First-principles data

| compound | symmetry | functional | result |
|---|---|---|---|
| Pb4Nb2O9 | P-3m1, #164 | PBE0@PBE | theoretical smallest direct gap 4.489 eV |
| In3PAs2 | C222 | GFN1-xTB (tight binding) | energy relative to the I-4m2 order -2.764 meV/atom |
| cubic zirconia | Fm-3m, #225 | rev-vdW-DF2 | lowest optical phonon at the zone centre (negative if imaginary) 240.1 cm⁻¹ |
| SnHf2SiO8 | Immm, #71 | GGA-PBEsol | density 7.844 g/cm³; mean distance to the nearest neighbour 1.907 Å; lattice constant a 6.158 Å; lattice constant b 6.590 Å; lattice constant c 6.592 Å; mean distance from the Hf site to its 6 nearest neighbours 2.062 Å |